We ran r²SCAN on scandium aluminate perovskite in No. 62 and found that its formation enthalpy is -3.57 eV per atom.
We ran r²SCAN on Cu4HgCdS4 in No. 5 and found that its formation enthalpy is -0.31 eV per atom.
We ran r²SCAN on NpGe3 in Pm-3m and found that its formation enthalpy is -0.35 eV per atom.
When Ba2ZnCl6 in No. 4 is calculated with r²SCAN+rVV10, the formation enthalpy is -2.48 eV per atom.
When NiZr2S4 in No. 6 is calculated with r²SCAN, the formation enthalpy is -1.57 eV per atom.
We ran r²SCAN on SmPt2B2C in I4mm and found that its formation enthalpy is -0.23 eV per atom.
When HfBeBi in No. 129 is calculated with r²SCAN+rVV10, the formation enthalpy is 0.23 eV per atom.
When LuNiGa2 in No. 63 is calculated with r²SCAN, the formation enthalpy is -0.68 eV per atom.
When NiAs-type RhBi in No. 194 is calculated with GGA-PBE, the formation enthalpy is -0.15 eV per atom.
When Ca3Pb2Bi2O12 in No. 148 is calculated with r²SCAN, the formation enthalpy is -1.73 eV per atom.
We ran r²SCAN on HfGeTe in No. 129 and found that its formation enthalpy is -0.76 eV per atom.
When K6CuAsO2 in No. 65 is calculated with r²SCAN+rVV10, the formation enthalpy is -0.90 eV per atom.
When HgPbP14 in No. 62 is calculated with r²SCAN, the formation enthalpy is -0.06 eV per atom.
We ran r²SCAN on Na2SnS3 in C2/m and found that its formation enthalpy is -1.03 eV per atom.
When Rh4GeSb2P in No. 6 is calculated with r²SCAN, the formation enthalpy is -0.56 eV per atom.
We ran r²SCAN on Ca2TeS in No. 166 and found that its formation enthalpy is -2.14 eV per atom.
We ran GGA-PBE on Sr5Ge3 in No. 140 and found that its formation enthalpy is -0.56 eV per atom.
When palladium diarsenide (PdAs2) in No. 205 is calculated with r²SCAN, the formation enthalpy is -0.34 eV per atom.
We ran r²SCAN on Fe3AlC in R-3m and found that its formation enthalpy is -0.03 eV per atom.
When L21 Pd2MnIn is calculated with r²SCAN, the formation enthalpy is -0.56 eV per atom.
We ran r²SCAN on LaIrSn in No. 189 and found that its formation enthalpy is -0.88 eV per atom.
When CoFe2Se4 in No. 12 is calculated with r²SCAN, the formation enthalpy is -0.29 eV per atom.
When Bi2Mn12O25 in No. 87 is calculated with r²SCAN+U, the formation enthalpy is -1.85 eV per atom.
When alpha-SnS in Pnma is calculated with r²SCAN, the formation enthalpy is -0.41 eV per atom. As measured, it has a formation enthalpy of -0.518 eV/atom (298 K).